AM05+U gives K4AuCuAsP (space group Cm) a ΔH_mix relative to K4AuCuAs2 (C2/m) and K4AuCuP2 (C2/m) of 0.262 meV per atom.